DFT results

anatase TiO₂ co-doped with 1 Zn and 1 W on Ti sites per 16 formula units, lowest-energy configuration found, zero stress, space group Pmm2, ideal anatase axes a ≤ b by LDA (remark: not checked against measurements; includes local shifts around the defects) => mean polar displacement of Ti along a 0.000 Å, mean polar displacement of Ti along b 0.000 Å, mean polar displacement of Ti along c 0.007 Å, ionic polarization from formal charges 1.8 μC/cm²
perovskite SrTiO₃:Ca,Hf (4 Ca_Sr + 4 Hf_Ti per 8 f.u.), P1, one SQS, σ_ij = 0, pseudocubic frame with a ≤ b ≤ c by LDA (remark: not checked against measurements; the perovskite cell's tilts and polarity may come from its cation order; omits the quantum motion that keeps real SrTiO3 non-polar; includes local shifts around the defects) => mean polar displacement of Ti along a 0.019 Å, mean polar displacement of Ti along b 0.076 Å, mean polar displacement of Ti along c 0.029 Å
perovskite BaTiO₃:Bi,Sc (1 Bi_Ba + 1 Sc_Ti per 8 f.u.), single SQS realization in space group R3m, no external stress, a ≤ b ≤ c in the pseudocubic frame by r2SCAN+rVV10 (remark: not checked against measurements; includes local shifts around the defects) => mean polar displacement of Ti along a 0.112 Å, mean polar displacement of Ti along b 0.112 Å, mean polar displacement of Ti along c 0.112 Å
perovskite BaTiO3 with 1 La for Ba and 1 Sc for Ti in 8 formula units, one quasi-random cell, stress-free, space group R3m, pseudocubic axes a ≤ b ≤ c by LDA (remark: not checked against measurements; includes local shifts around the defects) => mean polar displacement of Ti along a 0.075 Å, mean polar displacement of Ti along b 0.075 Å, mean polar displacement of Ti along c 0.075 Å
perovskite-type BaTiO₃ containing 1 K on Ba sites and 1 Ta on Ti sites per 8 formula units, single SQS, zero stress, space group Cm, pseudocubic a ≤ b ≤ c by PBEsol (remark: not checked against measurements; includes local shifts around the defects) => mean polar displacement of Ti along a 0.095 Å, mean polar displacement of Ti along b 0.095 Å, mean polar displacement of Ti along c 0.105 Å
perovskite SrTiO₃ with 2 substitutional Er_Ti and 1 V_O in 8 formula units, most favorable arrangement found, cell and ions relaxed, space group P1, referred to pseudo-cubic axes a ≤ b ≤ c by LDA (remark: not checked against measurements; omits the quantum motion that keeps real SrTiO3 non-polar; includes local shifts around the defects) => mean polar displacement of Ti along a 0.017 Å, mean polar displacement of Ti along b 0.056 Å, mean polar displacement of Ti along c 0.076 Å
rutile TiO₂ codoped with 2 In_Ti and 1 W_Ti per 16 f.u., most stable of the configurations tested, unstressed P1 structure, axes as in ideal rutile with a ≤ b by PBEsol (remark: not checked against measurements; the rutile cell can't hold a distortion that may lower it; undoped rutile TiO2 comes out much too soft; includes local shifts around the defects) => mean polar displacement of Ti along a 0.033 Å, mean polar displacement of Ti along b 0.035 Å, mean polar displacement of Ti along c 0.026 Å
coherent, periodic (001) multilayer of perovskite-phase BaTiO₃ and BaSnO₃, 1 and 1 cation planes in turn, stress-free, space group Amm2, pseudocubic axes a ≤ b by PBEsol (remark: not checked against measurements) => mean polar displacement of Ti along a 0.143 Å, mean polar displacement of Ti along b 0.143 Å, mean polar displacement of Ti along c 0.000 Å, ionic polarization from formal charges 15.2 μC/cm²
perovskite-type BaTiO₃ containing 2 K on Ba sites and 2 Nb on Ti sites per 8 formula units, single SQS, zero stress, space group Cm, pseudocubic a ≤ b ≤ c by r2SCAN+rVV10 (remark: not checked against measurements; includes local shifts around the defects) => mean polar displacement of Ti along a 0.075 Å, mean polar displacement of Ti along b 0.075 Å, mean polar displacement of Ti along c 0.153 Å